orthorhombic Ag$_{3}$Sn, -0.8% uniaxial strain along [001] by PBE -> length of lattice vector a 4.897 Å, lattice parameter b 6.119 Å, c 5.177 Å, crystal density 9.469 g/cm^3, ⟨d$_{NN}$⟩ 2.969 Å, shortest Sn–neighbor distance in the first coordination shell 2.985 Å; vs experiment: Ag3Sn (Pmmn): a = 2.99, c = 4.81 Å (on the paper's own axes); unstrained Ag3Sn (Cu3Ti type (oP8), Pmmn): density = 9.93 g/cm³
HfNb$_{3}$S$_{8}$ [P$\bar{3}$m1, no. 164] by PBE+D3(BJ) -> length of lattice vector a 6.771 Å, c 5.726 Å, crystal density 5.213 g/cm^3, ⟨d$_{NN}$⟩ 2.477 Å
Co2NiAg [Pmm2] by PBEsol -> length of lattice vector a 2.570 Å, lattice parameter b 4.183 Å, c 4.478 Å, crystal density 9.808 g/cm^3, ⟨d$_{NN}$⟩ 2.470 Å
MgCd5Se3Te3 [P3m1], +1% uniaxial strain along [0001] by PBEsol -> length of lattice vector a 4.428 Å, c 21.97 Å, crystal density 5.367 g/cm^3, ⟨d$_{NN}$⟩ 2.700 Å, shortest Se–neighbor distance in the first coordination shell 2.637 Å, longest Se bond length in the first coordination shell 2.683 Å
ZrC [P63/mmc], at 10 GPa by r2SCAN -> length of lattice vector a 3.323 Å, c 5.238 Å, crystal density 6.846 g/cm^3, ⟨d$_{NN}$⟩ 2.323 Å; vs experiment: ZrC (Fm-3m) at ambient pressure: density = 6730 kg/m³
Sn3Ge5 [Pmm2] by r2SCAN -> length of lattice vector a 4.255 Å, lattice parameter b 8.488 Å, c 6.041 Å, crystal density 5.474 g/cm^3, ⟨d$_{NN}$⟩ 2.560 Å
In2GaNAs2 [Imm2], +1.6% biaxial strain in the (010) plane by PBE -> length of lattice vector a 3.984 Å, lattice parameter b 12.12 Å, c 5.699 Å, crystal density 5.592 g/cm^3, ⟨d$_{NN}$⟩ 2.305 Å, shortest In–neighbor distance in the first coordination shell 2.204 Å
zinc metasilicate [Imm2, no. 44], started as Imm2 by PBEsol -> length of lattice vector a 2.759 Å, lattice parameter b 10.86 Å, c 5.881 Å, crystal density 5.335 g/cm^3, ⟨d$_{NN}$⟩ 1.836 Å, smallest separation between any zinc atom and another atom 1.982 Å; vs experiment: ZnSiO3 (amorphous): density = 3.86 g/cm³ (glass)
Mg$_{2}$SnGeO$_{6}$ [R3, no. 146] by PBEsol -> length of lattice vector a 5.131 Å, c 13.86 Å, crystal density 5.294 g/cm^3, ⟨d$_{NN}$⟩ 1.957 Å, shortest Ge–neighbor distance in the first coordination shell 1.881 Å, longest Ge bond length in the first coordination shell 1.977 Å
ordered Cd$_{0.25}$Hg$_{0.75}$Br$_{2}$ [P$\bar{4}$2m, no. 111], -2% biaxial strain in the (001) plane by PBE+D3(BJ) -> length of lattice vector a 5.794 Å, c 11.76 Å, crystal density 5.695 g/cm^3, ⟨d$_{NN}$⟩ 2.648 Å, shortest Br–neighbor distance in the first coordination shell 2.628 Å, longest Br bond length in the first coordination shell 2.663 Å
K2NiF4-type Sr$_{2}$MnO$_{4}$, +0.8% biaxial strain in the (001) plane by PBE -> length of lattice vector a 3.843 Å, c 12.55 Å, crystal density 5.270 g/cm^3, ⟨d$_{NN}$⟩ 2.101 Å, shortest O–neighbor distance in the first coordination shell 1.922 Å, longest O bond length in the first coordination shell 1.955 Å; vs experiment: unstrained Sr2MnO4 (K2MgF4 type, I4/mmm): a = 3.79, c = 12.43 Å
Cd$_{2}$ZnSeTe$_{2}$ [P3m1, no. 156] by PBEsol -> length of lattice vector a 4.394 Å, c 10.80 Å, crystal density 5.745 g/cm^3, ⟨d$_{NN}$⟩ 2.639 Å, shortest Zn–neighbor distance in the first coordination shell 2.625 Å, longest Zn bond length in the first coordination shell 2.663 Å
WMoO6, sheet by PBEsol -> length of lattice vector a 3.714 Å, lattice parameter b 3.806 Å, ⟨d$_{NN}$⟩ 1.780 Å, out-of-plane distance between the outermost atoms 6.322 Å
NaLiTa2O6 [R32], +3% uniaxial strain along [1-100] by PBE -> length of lattice vector a 5.518 Å, c 13.63 Å, crystal density 6.870 g/cm^3, ⟨d$_{NN}$⟩ 2.032 Å, shortest O–neighbor distance in the first coordination shell 1.971 Å, longest O bond length in the first coordination shell 2.259 Å
Eu$_{2}$Zn$_{2}$In [P4/mbm, no. 127] by PBE+U -> length of lattice vector a 8.120 Å, c 4.192 Å
WTiSi$_{2}$ [Pmc2$_{1}$, no. 26], +1.5% uniaxial strain along [010] by r2SCAN -> length of lattice vector a 3.876 Å, lattice parameter b 4.902 Å, c 6.055 Å, crystal density 8.311 g/cm^3, ⟨d$_{NN}$⟩ 2.492 Å, shortest W–neighbor distance in the first coordination shell 2.541 Å
TiW$_{4}$ [Fmmm, no. 69], +1.6% biaxial strain in the (001) plane by PBEsol -> length of lattice vector a 3.196 Å, lattice parameter b 4.550 Å, c 21.98 Å, crystal density 16.28 g/cm^3, ⟨d$_{NN}$⟩ 2.713 Å, shortest W–neighbor distance in the first coordination shell 2.709 Å
In$_{4}$SbAs$_{2}$P [P$\bar{4}$2m, no. 111] by PBEsol -> length of lattice vector a 6.156 Å, c 6.131 Å, crystal density 5.445 g/cm^3, ⟨d$_{NN}$⟩ 2.625 Å, shortest As–neighbor distance in the first coordination shell 2.652 Å, longest As bond length in the first coordination shell 2.652 Å
Co4GeSi [P-6m2] by PBE -> length of lattice vector a 3.944 Å, c 4.953 Å, crystal density 8.374 g/cm^3, ⟨d$_{NN}$⟩ 2.327 Å
CoPt [P6$_{3}$/mmc, no. 194], spins ferromagnetic by PBEsol -> length of lattice vector a 2.675 Å, c 8.429 Å, crystal density 16.15 g/cm^3, ⟨d$_{NN}$⟩ 2.613 Å; vs experiment: CoPt (P4/mmm): density = 15.7 g/cm³ (permanent-magnet alloy, 76.7 wt% Pt)
HfSiC$_{2}$ [Cm, no. 8], -1% biaxial strain in the (001) plane by LDA -> length of lattice vector a 26.58 Å, lattice parameter b 3.169 Å, c 5.577 Å, crystal density 8.310 g/cm^3, ⟨d$_{NN}$⟩ 1.960 Å, shortest Hf–neighbor distance in the first coordination shell 2.081 Å
GeSc$_{2}$Se$_{2}$Te$_{2}$ [Imm2, no. 44], +0.5% uniaxial strain along [010] by PBEsol -> length of lattice vector a 5.592 Å, lattice parameter b 5.718 Å, c 11.12 Å, crystal density 5.377 g/cm^3, ⟨d$_{NN}$⟩ 2.696 Å, shortest Sc–neighbor distance in the first coordination shell 2.605 Å
orthorhombic RuMoSr2Ba2O8 [Amm2], -1% biaxial strain in the (001) plane by PBE -> length of lattice vector a 5.538 Å, lattice parameter b 5.542 Å, c 13.37 Å, crystal density 6.270 g/cm^3, ⟨d$_{NN}$⟩ 2.174 Å, shortest Mo–neighbor distance in the first coordination shell 1.915 Å
Cd2SSe [P-4m2], +4.5% biaxial strain in the (001) plane by PBEsol -> length of lattice vector a 4.404 Å, c 5.544 Å, crystal density 5.186 g/cm^3, ⟨d$_{NN}$⟩ 2.583 Å, shortest S–neighbor distance in the first coordination shell 2.563 Å, longest S bond length in the first coordination shell 2.563 Å